Q: What does r²SCAN give for Cr8Ta3Hf [P3m1, #156]?
A: The abs. cross section per particle volume (small sphere in water, 400–700 nm) is 7.8 μm²/μm³ and the abs. cross section per particle volume (small sphere in water, 700–1350 nm) is 2.9 μm²/μm³.

Task: estimate the r²SCAN result for Ba3Pd2Ga9 [Immm].
Answer: abs. cross section per particle volume (small sphere in water, 400–700 nm) 17 μm²/μm³ and abs. cross section per particle volume (small sphere in water, 700–1350 nm) 4.9 μm²/μm³

Q: What does r²SCAN give for Mo4ZrY [F-43m, #216]?
A: The abs. cross section per particle volume (small sphere in water, 400–700 nm) is 9.8 μm²/μm³ and the abs. cross section per particle volume (small sphere in water, 700–1350 nm) is 3.1 μm²/μm³.

Q: What does r²SCAN give for Mg6Rh5Au [Cmmm]?
A: The abs. cross section per particle volume (small sphere in water, 400–700 nm) is 24 μm²/μm³ and the abs. cross section per particle volume (small sphere in water, 700–1350 nm) is 5.5 μm²/μm³.

Task: estimate the r²SCAN result for TlPd5Se [P4/mmm, #123].
Answer: abs. cross section per particle volume (small sphere in water, 400–700 nm) 18 μm²/μm³ and abs. cross section per particle volume (small sphere in water, 700–1350 nm) 3.8 μm²/μm³

Q: What does r²SCAN give for Al4Mg8La [I4/mmm, #139]?
A: The abs. cross section per particle volume (small sphere in water, 400–700 nm) is 9.9 μm²/μm³ and the abs. cross section per particle volume (small sphere in water, 700–1350 nm) is 2.6 μm²/μm³.

Task: estimate the r²SCAN result for GaZrH [Pnma, #62].
Answer: abs. cross section per particle volume (small sphere in water, 400–700 nm) 13 μm²/μm³ and abs. cross section per particle volume (small sphere in water, 700–1350 nm) 5.0 μm²/μm³

Q: What does r²SCAN give for SnZn4Au3Ca2 [P-4m2, #115]?
A: The abs. cross section per particle volume (small sphere in water, 400–700 nm) is 22 μm²/μm³ and the abs. cross section per particle volume (small sphere in water, 700–1350 nm) is 4.1 μm²/μm³.

Q: What does r²SCAN give for SrPtZn4 [P-6m2]?
A: The abs. cross section per particle volume (small sphere in water, 400–700 nm) is 26 μm²/μm³ and the abs. cross section per particle volume (small sphere in water, 700–1350 nm) is 4.1 μm²/μm³.

Q: What does r²SCAN give for Y2In3Sn [Pmm2]?
A: The abs. cross section per particle volume (small sphere in water, 400–700 nm) is 14 μm²/μm³ and the abs. cross section per particle volume (small sphere in water, 700–1350 nm) is 3.6 μm²/μm³.

Task: estimate the r²SCAN result for CuAu4Ga2 [R-3m].
Answer: abs. cross section per particle volume (small sphere in water, 400–700 nm) 23 μm²/μm³ and abs. cross section per particle volume (small sphere in water, 700–1350 nm) 1.3 μm²/μm³

Q: What does r²SCAN give for CuFeTi4 [P4/mmm, #123]?
A: The abs. cross section per particle volume (small sphere in water, 400–700 nm) is 12 μm²/μm³ and the abs. cross section per particle volume (small sphere in water, 700–1350 nm) is 3.9 μm²/μm³.

Task: estimate the r²SCAN result for Sn4InBa [Immm, #71].
Answer: abs. cross section per particle volume (small sphere in water, 400–700 nm) 12 μm²/μm³ and abs. cross section per particle volume (small sphere in water, 700–1350 nm) 3.4 μm²/μm³

Task: estimate the r²SCAN result for PdRh3Zr4 [Pm, #6].
Answer: abs. cross section per particle volume (small sphere in water, 400–700 nm) 12 μm²/μm³ and abs. cross section per particle volume (small sphere in water, 700–1350 nm) 5.1 μm²/μm³

Q: What does r²SCAN give for Pd3CdH [Pm-3m]?
A: The abs. cross section per particle volume (small sphere in water, 400–700 nm) is 19 μm²/μm³ and the abs. cross section per particle volume (small sphere in water, 700–1350 nm) is 6.8 μm²/μm³.

Task: estimate the r²SCAN result for GaHf4SiC2 [P-6m2, #187].
Answer: abs. cross section per particle volume (small sphere in water, 400–700 nm) 16 μm²/μm³ and abs. cross section per particle volume (small sphere in water, 700–1350 nm) 5.1 μm²/μm³